First-principles data

Task: estimate the r2SCAN meta-GGA result for tetragonal BaIr2BAs in I4mm.
Answer: density of electronic states g(E) within roughly 0.2 eV on either side of the Fermi level 0.275 states/eV per atom

Task: estimate the DFT-LDA result for the (0001) facet of hexagonal Fe3As in P63/mmc (4.2 Å film).
Answer: density of electronic states g(E) within roughly 0.2 eV on either side of the Fermi level 1.416 states/eV per atom, electron spin polarization in an energy window around EF -54.94 % and highest spin moment of any atom 2.676 Bohr magnetons

Task: estimate the r²SCAN+rVV10 result for the (100) facet of monoclinic Ta4W4Mo3 in C2/m (14.3 Å film).
Answer: density of electronic states g(E) within roughly 0.2 eV on either side of the Fermi level 0.700 states/eV per atom

Task: estimate the DFT-LDA result for the (110) facet of tetragonal NiCu3 in P4/mmm (3.5 Å film) (remark: doubtful).
Answer: density of electronic states g(E) within roughly 0.2 eV on either side of the Fermi level 1.054 states/eV per atom

Q: What does r²SCAN+SOC give for rhombohedral V6Mo in R-3?
A: The density of electronic states g(E) within roughly 0.2 eV on either side of the Fermi level is 1.385 states/eV per atom.

Q: What does DFT-LDA give for the (110) facet of Heusler YAu2In in Fm-3m (4.9 Å film) (remark: doubtful)?
A: The density of electronic states g(E) within roughly 0.2 eV on either side of the Fermi level is 0.669 states/eV per atom.

Q: What does r²SCAN+SOC give for the (110) surface of ScHfCu in I4mm (4.4 Å film)?
A: The density of electronic states g(E) within roughly 0.2 eV on either side of the Fermi level is 0.846 states/eV per atom.

Task: estimate the HSE06 hybrid DFT result for orthorhombic Sc2Ni2Zn in Immm.
Answer: density of electronic states g(E) within roughly 0.2 eV on either side of the Fermi level 0.470 states/eV per atom

Task: estimate the DFT (PBEsol) result for the (100) facet of monoclinic Sc2Cr2CSi2 in C2/m (12.7 Å film).
Answer: density of electronic states g(E) within roughly 0.2 eV on either side of the Fermi level 0.596 states/eV per atom and electron spin polarization in an energy window around EF 13.80 %

Q: What does DFT (PBEsol) give for the (110) facet of cubic Li2CaGe in Fm-3m (6.9 Å film)?
A: The density of electronic states g(E) within roughly 0.2 eV on either side of the Fermi level is 0.274 states/eV per atom.

Task: estimate the vdW-DF-cx result for monoclinic Zr2PtGe2 in C2/m.
Answer: density of electronic states g(E) within roughly 0.2 eV on either side of the Fermi level 0.469 states/eV per atom

Q: What does HSE06 hybrid DFT give for the (11-20) facet of hexagonal Hf2CBi in P63/mmc (5.1 Å film)?
A: The density of electronic states g(E) within roughly 0.2 eV on either side of the Fermi level is 0.433 states/eV per atom.

Task: estimate the DFT (PBEsol) result for monoclinic V4Cr3 in Cm.
Answer: density of electronic states g(E) within roughly 0.2 eV on either side of the Fermi level 0.989 states/eV per atom, polycrystalline shear modulus in the Voigt-Reuss-Hill approximation 57.15 GPa, Hill Young's modulus EH 158.4 GPa, Voigt-Reuss-Hill Poisson ratio ν_VRH 0.386, longitudinal acoustic velocity (polycrystalline average) 6.588 km/s and polycrystalline transverse sound velocity 2.843 km/s

Q: What does HSE12s give for orthorhombic Ir2Pt in Cmcm?
A: The density of electronic states g(E) within roughly 0.2 eV on either side of the Fermi level is 0.840 states/eV per atom.

Q: What does r²SCAN+D3(BJ) give for the (101) surface of Ag4Cu in P4/nmm (11.3 Å film)?
A: The density of electronic states g(E) within roughly 0.2 eV on either side of the Fermi level is 0.260 states/eV per atom.

Task: estimate the DFT (PBEsol) result for the (100) facet of monoclinic La4GaSb in C2/c (4.1 Å film).
Answer: density of electronic states g(E) within roughly 0.2 eV on either side of the Fermi level 1.664 states/eV per atom

Task: estimate the DFT (PBEsol) result for the (101) surface of Ti4GeSi in P4/mcc (9.6 Å film).
Answer: density of electronic states g(E) within roughly 0.2 eV on either side of the Fermi level 0.868 states/eV per atom

Task: estimate the DFT (PBEsol) result for the (101) facet of tetragonal Sc4IrBi2 in I4/mcm (12.3 Å film).
Answer: density of electronic states g(E) within roughly 0.2 eV on either side of the Fermi level 0.749 states/eV per atom

Task: estimate the r2SCAN meta-GGA result for the (100) facet of triclinic Sn2HgBi2 in P-1 (8.8 Å film) (remark: doubtful).
Answer: density of electronic states g(E) within roughly 0.2 eV on either side of the Fermi level 0.413 states/eV per atom

Q: What does DFT-LDA give for the (001) facet of monoclinic MgZn2 in C2/c (12.1 Å film)?
A: The density of electronic states g(E) within roughly 0.2 eV on either side of the Fermi level is 0.270 states/eV per atom.

Task: estimate the DFT (PBEsol) result for the (11-20) facet of hexagonal Ir3Co in P-6m2 (4.0 Å film).
Answer: density of electronic states g(E) within roughly 0.2 eV on either side of the Fermi level 1.757 states/eV per atom, electron spin polarization in an energy window around EF -19.51 % and highest spin moment of any atom 1.890 Bohr magnetons

Task: estimate the DFT-LDA result for the (100) facet of tetragonal SrAu2Zn2 in P4/nmm (6.8 Å film) (remark: doubtful: the k-mesh, or the interpolation on it, may be too coarse).
Answer: density of electronic states g(E) within roughly 0.2 eV on either side of the Fermi level 0.339 states/eV per atom

Task: estimate the HSE06 hybrid DFT result for the (001) facet of monoclinic HfTi4C2N3 in C2/m (14.5 Å film).
Answer: density of electronic states g(E) within roughly 0.2 eV on either side of the Fermi level 0.236 states/eV per atom

Q: What does mBEEF give for the (110) facet of tetragonal Ti2MoAu in P4/mmm (6.8 Å film)?
A: The density of electronic states g(E) within roughly 0.2 eV on either side of the Fermi level is 0.856 states/eV per atom.

Q: What does DFT-LDA give for the (100) facet of tetragonal HfZrAg in P4/nmm (7.7 Å film)?
A: The density of electronic states g(E) within roughly 0.2 eV on either side of the Fermi level is 0.925 states/eV per atom.

Task: estimate the SG4 result for TiPt7 in I4/mmm.
Answer: density of electronic states g(E) within roughly 0.2 eV on either side of the Fermi level 0.897 states/eV per atom

Q: What does HSE06 hybrid DFT give for the (100) facet of tetragonal Fe2ZnAl in I-4m2 (7.2 Å film)?
A: The density of electronic states g(E) within roughly 0.2 eV on either side of the Fermi level is 0.274 states/eV per atom, the electron spin polarization in an energy window around EF is 0.63 % and the highest spin moment of any atom is 3.131 Bohr magnetons.

Task: estimate the DFT (PBEsol) result for the (0001) facet of rhombohedral Ni3Au2In2 in R-3m (6.7 Å film) (remark: doubtful).
Answer: density of electronic states g(E) within roughly 0.2 eV on either side of the Fermi level 0.582 states/eV per atom

Q: What does DFT (PBEsol) give for a (110)-cut slab of Pd2AuBi (about 9 Å thick, with Pt for the outermost Au) (remark: doubtful)?
A: The density of electronic states g(E) within roughly 0.2 eV on either side of the Fermi level is 0.481 states/eV per atom.

Q: What does optPBE-vdW give for a (11-20)-cut slab of Pt2Ag (about 12 Å thick ({110} on the underlying cubic axes))?
A: The density of electronic states g(E) within roughly 0.2 eV on either side of the Fermi level is 1.143 states/eV per atom.

Q: What does HSE12s give for the (101) facet of tetragonal TaPd5Al4 in P4/mmm (8.7 Å film)?
A: The density of electronic states g(E) within roughly 0.2 eV on either side of the Fermi level is 0.360 states/eV per atom.

Q: What does DFT-LDA give for the (100) facet of tetragonal HfGaAl in P4/nmm (3.8 Å film) (remark: doubtful)?
A: The density of electronic states g(E) within roughly 0.2 eV on either side of the Fermi level is 0.961 states/eV per atom.